Calculated properties

Crystal  Symmetry  System  Method  Result
Pt4Cu2ZnAl(113) surface  P4/mmm, No. 123  -  r²SCAN  work function φ 4.95 eV
Tl2Sc7N6  P63/mmc, No. 194  -  r²SCAN+rVV10  rigidity modulus 97 GPa; E-modulus 241 GPa
Zr21Si6C6N22(0001) surface  P-3m1, No. 164  -  PBEsol  specific surface energy 3.23 J/m2
SrSnTe2  Pm, No. 6  point defect V(Sr)^0  r²SCAN  vacancy-induced change in total magnetic moment 0.00 μ_B
MgSiB3  P-3m1  -  r²SCAN+rVV10  magnetic moment 0.00 Bohr magnetons per atom
rhombohedral LaFeO3(10-14) surface  -  -  the study of adsorption in HSE06+D4 (starting from r²SCAN's structures)  E_ads of OH (HSE06+D4) 0.62 eV
NaSnOF3  Pnma  -  derived from HSE06, and from the study of self-trapping (r²SCAN, with the carrier's self-interaction removed), with any spin-orbit correction  theoretical separation of the self-trapped hole level from the CBM (any SOC correction included in the gap) 1.44 eV
CdIn2O4  Pnma, No. 62  -  LDA  theoretical minimum direct energy gap 0.72 eV; theoretical Eg (with SOC) 0.65 eV
MgHfN2  I41/amd, No. 141  -  r²SCANh  theoretical E_gap 1.81 eV
HfTa3C4  Pm-3m, No. 221  -  r²SCAN  ΔEf -0.80 eV atom⁻¹
Sr4LaAsSe4(001) surface  I4/mmm, No. 139  -  r²SCAN+rVV10  specific surface energy 0.52 J/m2
Ti9C6Sb2Cl4  C2/m, No. 12  -  r²SCAN  mean atomic volume 14.5 Å^3/atom
Li2SnV2O6  Pnma, No. 62  point defect v(V)^0, V-rich limit  r²SCAN+U  defect formation energy 3.91 eV
Sr3Ga3Ge2TaO14  P321  -  HSE06  theoretical E_gap 5.34 eV
Be2NiMnAl2O8  P21/m, No. 11  -  r²SCAN+U  mean atomic volume 8.5 Å^3/atom
Hf5Cd2B8  P-3m1, No. 164  -  r²SCAN  magnetic moment 0.00 Bohr magnetons per atom